Computed values

Calculations on HgGa4As4Te in P1 with hybrid DFT (HSE06) yield a computed bandgap of 0.88 eV.
Calculations on Zn6Sn5Sb12 in I-43m with DFT (r2SCAN) yield a total magnetic moment per atom of 0.00 Bohr magnetons per atom.
With DFT (r2SCAN), we obtain for TiNb3V7Mo in P3m1 a total magnetic moment per atom of 0.00 Bohr magnetons per atom.
With r2SCAN+rVV10, we obtain for BiGeTe3 in Cmc21 a volume of 34.2 Å³/atom.